amorphous ZrO₂–Ta₂O₅–Nb₂O₅–TiO₂ (67.9 mol% ZrO₂, 19.1 mol% Ta₂O₅, 4.3 mol% Nb₂O₅, 8.6 mol% TiO₂) | r2SCAN+rVV10 (remark: a learned potential made the glass) | Cahill-Watson-Pohl minimum thermal conductivity at T = 300 K 0.94 W m-1 K-1 | high-temperature amorphous limit of thermal conductivity (Cahill–Pohl) 1.1 W m-1 K-1 | longitudinal sound velocity v_l 5.13 km s⁻¹ | transverse elastic wave velocity 2.60 km s⁻¹
amorphous H₇N₁₄Si₇₉ (mass density 2.344 g cm⁻³) | r2SCAN+rVV10 (remark: a learned potential made the glass; this method failed its lab check; its conductivities tend to be low) | AF thermal conductivity at 600 K 0.778 W m-1 K-1
amorphous Al₂O₃–Y₂O₃–SiO₂–P₂O₅ (67 mol% Al₂O₃, 17 mol% Y₂O₃, 11.3 mol% SiO₂, 4.7 mol% P₂O₅) | r2SCAN with HSE06's shift (remark: a learned potential made the glass) | calculated E_Tauc 6.162 eV | index of refraction at 633 nm 1.719
amorphous La₂O₃–Al₂O₃–ZrO₂–HfO₂ (66.7 mol% La₂O₃, 13.5 mol% Al₂O₃, 10.8 mol% ZrO₂, 9 mol% HfO₂) | r2SCAN+rVV10 (remark: a learned potential made the glass; this method failed its lab check; its conductivities tend to be low) | κ_AF(300 K) 0.743 W m-1 K-1 | thermal diffusivity at 300 K 0.345 mm²/s